{"compound": "ordered GeHf0.5Ti0.5O3", "space_group": "R3m", "system": "(11-20)-oriented surface, 5.6 Å film", "method": "HISS", "EA [eV]": 2.69}
{"compound": "YHBrI", "system": "neutral Y-site vacancy (V_Y) in a sheet, 36-atom cell", "method": "r²SCAN", "remark": "doubtful", "EA [eV]": 5.19}
{"compound": "Cd2ZnSSe2", "space_group": "Cmc21", "system": "(110) surface, 12.4 Å film", "method": "HISS", "EA [eV]": 4.22}
{"compound": "ScNaS2", "space_group": "R-3m", "system": "(11-20)-oriented surface, 7.4 Å film", "method": "DFT-LDA", "EA [eV]": 3.45}
{"compound": "cubic BaF2", "space_group": "Fm-3m", "system": "(110)-oriented surface, 10.9 Å film", "method": "r2SCAN+rVV10", "EA [eV]": 0.40}
{"compound": "SrSeO4", "space_group": "Cmcm", "system": "(001) surface, 11.3 Å film", "method": "GGA-PBEsol", "EA [eV]": 3.52}
{"compound": "InLi2RbCl6", "space_group": "R-3", "system": "(11-20)-oriented surface, 6.4 Å film", "method": "GGA-PBEsol", "EA [eV]": 3.85}
{"compound": "B4P2AsSb", "space_group": "Cm", "system": "(010)-oriented surface, 5.0 Å film", "method": "r²SCAN", "remark": "doubtful: the cell isn't fully relaxed", "EA [eV]": 5.35}
{"compound": "ordered Cd0.5Zn0.5O", "space_group": "Cmc2_1", "system": "(110)-oriented surface, 9.1 Å film", "method": "HSE12", "remark": "doubtful: the cells may differ in a second way, such as a distortion that only some of them made, so their differences needn't come from the stated change", "EA [eV]": 4.40}
{"compound": "MnBiO3", "space_group": "Pnma", "system": "(100)-oriented surface, 5.6 Å film", "method": "HISS", "remark": "doubtful: this k-mesh is coarse for a metal", "EA [eV]": 4.18}
{"compound": "GeAsSe", "system": "P substituting for As in a sheet, 1 in 12", "method": "GGA-PBEsol", "EA [eV]": 4.23}
{"compound": "TiYGe", "space_group": "I4/mmm", "system": "(100)-oriented surface, 4.0 Å film", "method": "HSE12", "remark": "doubtful", "EA [eV]": 3.05}
{"compound": "ordered RbMg0.5Cd0.5F3", "space_group": "Fm-3m", "system": "(110)-oriented surface, 9.0 Å film", "method": "HSE12s", "EA [eV]": 3.49}
{"compound": "ZrTl4Te4", "space_group": "C2/m", "system": "(110)-oriented surface, 12.1 Å film", "method": "DFT-LDA", "EA [eV]": 3.94}
{"compound": "HgSn2S3", "space_group": "I4/mmm", "system": "(100)-oriented surface, 8.1 Å film", "method": "GGA-PBEsol", "EA [eV]": 3.73}
{"compound": "diamond cubic Si", "system": "(311)-oriented surface, 6.6 Å film, hydrogen-capped", "method": "GGA-PBEsol", "EA [eV]": 3.49}
{"compound": "Bi2Te2Se", "space_group": "P21/m", "system": "(010) surface, 8.7 Å film", "method": "DFT-LDA", "EA [eV]": 4.97}
{"compound": "ordered Cd0.25Zn0.75S0.5Te0.5", "space_group": "P3m1", "system": "(11-20)-oriented surface, 8.3 Å film", "method": "HSE", "EA [eV]": 3.45}
{"compound": "InSnS2Br", "space_group": "P2_1/m", "system": "free-standing 2D crystal, 2 layers", "method": "MS0", "EA [eV]": 4.54}
{"compound": "HfNa2I6", "space_group": "R-3", "system": "free-standing 2D crystal, 1 layer", "method": "r2SCAN+D3(BJ)", "EA [eV]": 4.01}
{"compound": "Ti3Ca2O8", "space_group": "C2/m", "system": "(110)-oriented surface, 5.2 Å film", "method": "HSE", "EA [eV]": 3.04}
{"compound": "Ba2GeNAs", "space_group": "P21/m", "system": "(010) surface, 4.2 Å film", "method": "HSE", "EA [eV]": 2.07}
{"compound": "BSe", "space_group": "Fmm2", "system": "sheet, 1 layer", "method": "r2SCAN+D3(BJ)", "EA [eV]": 2.87}
{"compound": "Al5As3Sb2", "space_group": "Cm", "system": "(010) surface, 8.3 Å film", "method": "MS0", "EA [eV]": 4.10}
{"compound": "LiNbO3-type ULiO3", "system": "(11-20)-oriented surface, 10.8 Å film", "method": "GGA-PBEsol", "EA [eV]": 3.40}
{"compound": "AuLaS2", "space_group": "C2/m", "system": "(010)-oriented surface, 9.2 Å film", "method": "r²SCAN", "EA [eV]": 3.42}
{"compound": "Pb3SnSe3Te", "space_group": "P4mm", "system": "(110) surface, 9.4 Å film", "method": "HSE", "EA [eV]": 3.66}
{"compound": "HfIn2O5", "space_group": "Cmcm", "system": "(001)-oriented surface, 5.4 Å film", "method": "r2SCAN+D3(BJ)", "EA [eV]": 3.73}
{"compound": "HgK2Cl4", "space_group": "C2/m", "system": "(001)-oriented surface, 6.9 Å film", "method": "GGA-PBEsol", "EA [eV]": 2.86}
{"compound": "Mo2Se3Te", "space_group": "P2/m", "system": "sheet, 1 layer", "method": "HSE12s", "remark": "doubtful", "EA [eV]": 4.04}
{"compound": "CrPS4", "space_group": "C2/m", "system": "free-standing 2D crystal, 2 layers", "method": "rev-vdW-DF2", "EA [eV]": 5.25}
{"compound": "V2BaO6", "space_group": "P2_1/c", "system": "(010)-oriented surface, 5.3 Å film", "method": "LDA+U", "EA [eV]": 3.54}